DFT results

Ba2Fe2OS2F2 (space group I4/mmm), carriers: holes by HSE06 with spin-orbit coupling where it matters, averaged at 300 K, over all directions (remark: without spin-orbit coupling) => avg. mh* at the HSE06 level 7.98 m0
Ag2ZnSnS4 (space group I-42m) by HSE06 with spin-orbit coupling where it matters, averaged at 300 K, over all directions => avg. mh* at the HSE06 level 0.85 m0
ThPtSn (space group F-43m) by HSE06 with spin-orbit coupling where it matters, averaged at 300 K, over all directions => avg. mh* at the HSE06 level 0.48 m0
YAg3Te3 (space group R-3) by HSE06 with spin-orbit coupling where it matters, averaged at 300 K, over all directions => avg. mh* at the HSE06 level 0.29 m0